DFT results

## an O vacancy near the interface of SiO2 on the polar faces of 4H-SiC, 3.4 Å into the amorphous SiO2 from interface 1, the Si face, (0001), of 4H-SiC against SiO2, at a site bonded to 2 Si
DFT-r2SCAN results
remark: one site in one model; shallow levels aren't counted
stable charge state at the VBM of 4H-SiC: 2 e
stable charge q for a Fermi energy at the 4H-SiC conduction-band edge: 0.00 e